Simulation summary

Formula; Space group; Case; Method; Remark; Result
Sr3Pu2O7; Cmc21; -; r2SCAN+rVV10; -; bulk modulus B_0 117 GPa
Cd3Al2Si3P8; Pc; (110)-oriented surface; r2SCAN+rVV10; -; surface energy 0.85 J/m²
BiO(NO3); Ibca; -; optB86b-vdW; -; magnetic moment 0.00 μ_B/atom
Sr4Sb2O; I-42d; -; revTPSS; -; magnetic moment 0.00 μ_B/atom
Nb3Al3C; Fd-3m; -; r²SCAN; -; magnetic moment 0.00 μ_B/atom
TmCoGa5; P4/mmm; -; r²SCAN; -; "G 62 GPa; E-modulus 153 GPa"
Cs-Rb-Pt compound CsRbPt; P6_3/mmc; (0001)-oriented surface; r2SCAN+rVV10; -; surface energy 0.33 J/m²
Ba2Te3Se3; Cm; -; r²SCAN; -; magnetic moment 0.00 μ_B/atom
Lu-Co compound Lu3Co; Pnma; -; r²SCAN; the magnetic order is undecided; "maximum local moment m_max 0.38 μB; μ_0M_s 0.00 T; spin polarization ratio at the Fermi energy (absolute value) 0.00 %; E(lowest non-FM order) − E(FM) -1 meV per magnetic atom"
TcSi23O48; C2; -; PBE0; -; calculated E_g 3.68 eV
K5YZr3Se8; P3m1; -; r2SCAN+rVV10; the magnetic order is undecided; "maximum local moment m_max 0.26 μB; μ_0M_s 0.03 T; spin polarization ratio at the Fermi energy (absolute value) 25 %; E(lowest non-FM order) − E(FM) 0.0 meV per magnetic atom"
Zn3MoN4; Pmn21; -; r2SCAN+rVV10; -; "crystal density 6.01 g/cc; energy relative to competing phases -115 meV per atom; cohesive energy 4.16 eV/atom"
TaMoFeCoSi2; Pmn21; -; r2SCAN+rVV10; -; cell volume per atom 12.7 Å^3/atom
titanium tungsten oxide (Ti7W6O30); P3; -; r²SCAN; the magnetic order is undecided; "maximum local moment m_max 0.40 μB; μ_0M_s 0.04 T; spin polarization ratio at the Fermi energy (absolute value) 31 %; E(lowest non-FM order) − E(FM) 0.0 meV per magnetic atom"
In(TeO4)(OH); P-1; -; r²SCAN; -; "G 16 GPa; E-modulus 41 GPa"
Na3Cu(NO3)4; R-3; -; r2SCAN+U+rVV10; -; magnetic moment 0.00 μ_B/atom
nickel copper aluminum germanide (Ni7Cu6AlGe2); Pmmm; -; RPBE; -; "RPBE ΔE_ads(*H) -0.69 eV; OH adsorption energy using the revised PBE functional of Hammer, Hansen and Nørskov -0.14 eV; RPBE adsorption energy difference ΔE_H − ΔE_OH -0.55 eV"
BiBO3; R-3c; -; r²SCAN; -; magnetic moment 0.00 μ_B/atom
KCa2Ni2Ru4P6; I4/mmm; -; r²SCAN; -; "weighted surface energy of the Wulff shape 0.81 J/m²; Wulff area ratio A_{hkl}/A_total for the dominant form 58 %; particle flatness (Wulff model) 3.37; Wulff shape elongation 1; Wulff shape sphericity Ψ 0.74; formation energy at a particle size of 5 nm -0.763 eV/atom"
cobalt aluminum boride (Co4AlB4); Immm; (112)-oriented surface; RPBE; -; "RPBE ΔE_ads(*H) -0.25 eV; RPBE ΔE_ads(*S) -1.28 eV; RPBE adsorption energy difference E_ads(H) − E_ads(S) 1.03 eV"
Al3PSe3; Pmm2; -; HSE; -; calculated minimum direct band gap 2.04 eV
CuBe3AlO5; P63mc; (11-21) surface; GGA-PBEsol; may be polar; surface energy 1.69 J/m²
Hf6Ga3Ge7Te2; I-4m2; -; r2SCAN+rVV10; -; E_form -0.60 eV/atom
Bi2Ge2S5; P-3m1; -; vdW-DF3-opt2; -; "crystal density 5.75 g/cc; energy relative to competing phases 40 meV per atom"
copper telluride (Cu2Te3); C2/m; (113)-oriented surface; rev-vdW-DF2; -; surface energy 0.40 J/m²
CsThCuPo3; Pnma; -; r2SCAN+rVV10; another defect is cheaper; minimum site-exchange energy of two unlike atoms 2.34 eV
potassium magnesium bismuth telluride (KMg2BiTe); Pnma; -; r2SCAN+rVV10; -; E_form -0.79 eV/atom
Ba3Sc2Te2O12; P4_2/mcm; (100)-oriented surface; r²SCAN; -; surface energy 1.14 J/m²
Pt13Ag2Au3B2; P31m; -; r²SCAN; -; cell volume per atom 15.1 Å^3/atom
lithium beryllium zinc phosphide (Li24BeZn7P4); P3m1; -; r²SCAN; -; cell volume per atom 13.7 Å^3/atom
In7SnCAs7S32; P1; -; r2SCAN+rVV10; -; cell volume per atom 24.8 Å^3/atom
LiMg4AlV4O10; P-1; -; r2SCAN+U; -; "crystal density 4.36 g/cc; energy relative to competing phases 30 meV per atom"